{"compound": "β-MoSi₂", "space_group": "P6₂22, no. 180", "method": "r²SCAN", "G_Hill [GPa]": 164.4, "E_VRH [GPa]": 395.6, "C11 [GPa]": 440.7, "C12 [GPa]": 76.27, "C13 [GPa]": 130.2, "expt.": "MoSi2 (I4/mmm): Young's modulus 407 GPa (ceramic, 5% porosity); MoSi2 (tetragonal, I4/mmm): shear modulus 162.9 GPa (298 K, about 95% dense, 5.966 g/cc)"}